{"formula": "NaLiCe2Br8", "sg": "P2/m", "xc": "HSE06 hybrid DFT", "theoretical min. direct gap [eV]": 4.47}
{"formula": "Rb2ZrS3", "sg": "Cmcm", "xc": "HSE06 hybrid DFT", "theoretical min. direct gap [eV]": 2.62, "theoretical band gap with SOC [eV]": 2.62}